Computed values

Calculations on a sheet of NbS2 with DFT-PBEsol yield a N(E) within ~0.2 eV of E_F of 0.587 states/eV per atom.
With DFT-r2SCAN, we obtain for AsCa4CsO3 (space group P-6m2, #187) a cell volume per atom of 25.3 Å³/atom.
With DFT-PBEsol, we obtain for Cd3HgS2Se2 (space group Pmm2, #25) ((100)-plane biaxial strain: -0.75%) a maximum first-shell bond length around mercury of 2.642 Å and a strain along the (100) plane normal of 0.779 %.
With DFT-PBE, we obtain for C54 TiSi2 (space group Fddd) (-2.4% biaxial strain in the (010) plane) an electronic density of states at the Fermi level N(E_F) of 0.370 states/eV per atom, an elastic strain energy of 24.33 meV atom⁻¹ and a ⟨σ_∥⟩ (tension positive) of -11.90 GPa.
With DFT-r2SCAN, we obtain for K2PbSnF6 (space group P4/mmm) (remark: doubtful) a m_e* of 0.73 m_0.
Calculations on Mn5Si3-type pentaniobium trisilicide ((11-20)-plane biaxial strain: -3%) with DFT-PBEsol (remark: doubtful: the average over energy may be far from the value at the Fermi level itself, and can even change the other way) yield a N(E) within ~0.4 eV of E_F of 0.666 states/eV per atom.
Calculations on InO4ScZn (space group R3m, #160) (+2% strain applied along the [11-20] axis) with SevenNet-l3i5 (machine-learned potential) yield an elastic strain energy of 2.082 meV atom⁻¹ and a longitudinal stress in uniaxial tension (+) or compression (−) of 2.537 GPa.
Calculations on BaSrTi2O6 (space group Imm2) (+1.2% uniaxial strain along [100]) with DFT-PBEsol yield a unit-cell parameter a of 5.656 Å, a b-axis lattice constant of 7.822 Å, a lattice constant c of 5.604 Å, a ρ_calc of 5.582 g/cc, a mean nearest-neighbor separation of 2.056 Å and a minimum first-shell distance around Ti of 1.878 Å.